r2SCAN shifted to the HSE06 gap gives the barium titanium niobium oxide Ba₃Ti₄Nb₄O₂₁ in #15 a n_b(589 nm) of 2.30, an index of refraction at 589 nm for light polarized 28° from the c-axis of 2.31 and a n(589 nm) at 28° from the a axis of 2.32.
r2SCAN+rVV10 shifted to the HSE06 gap predicts that H₂O₆P₂U in #164 has a RI at 589 nm (polarization ⊥ c) of 1.71 and a refractive index for 589 nm light polarised parallel to the c-axis of 1.64.
r2SCAN+rVV10 shifted to the HSE06 gap gives C₂₂H₂₆Cd₂N₈O₁₈ in #2 a n(589 nm) at 45° from the a axis of 1.51, an index of refraction at 589 nm for light polarized 32° from the c-axis of 1.83 and a n(589 nm) at 51° from the a axis of 1.85.
r2SCAN shifted to the HSE06 gap gives Cl₃NPr₂ in #72 a refractive index n_a at 589 nm of 2.08, a n_b(589 nm) of 2.07 and a refractive index for 589 nm light polarised parallel to the c-axis of 2.13.